Calculated properties

DFT-HSE06 predicts that rhombohedral AlRh$_{3}$La$_{2}$ [R$\bar{3}$m] has a bulk modulus of 115 GPa.
DFT-HSE06 gives tetragonal GaFeLa$_{2}$C [P4/mmm] (with the lattice vectors of Sc$_{2}$FeGaC) a net magnetic moment of 0.30 μB per atom.